Computed values

With PET-OMat-S (machine-learned potential), we obtain for Be (space group P6$_{3}$/mmc, #194) a total energy with respect to the body-centered cubic phase of -85.70 meV per atom.
With LDA, we obtain for Fe$_{3}$Co$_{3}$S$_{8}$ (iron cobalt sulfide) (space group R$\bar{3}$m, #166) a density of states within about 0.4 eV of the Fermi energy of 0.860 states/eV per atom, a DOS spin polarization near E$_{F}$ of -28.48 % and a maximum local spin moment of 1.371 μ_B.
With PET-OMAD-S (machine-learned potential), we obtain for ordered Hf$_{0.5}$Ti$_{0.5}$O$_{2}$ (space group I$\bar{4}$m2, #119) (uniaxial [001] strain of -1%) (remark: without LO-TO splitting) a highest Γ-point phonon frequency of 667 cm^-1.
With PBE+D3(BJ), we obtain for TaMo2ReS8 (space group P3m1) a density of states within about 0.4 eV of the Fermi energy of 0.368 states/eV per atom, a DOS spin polarization near E$_{F}$ of 9.93 % and a maximum local spin moment of 0.355 μ_B.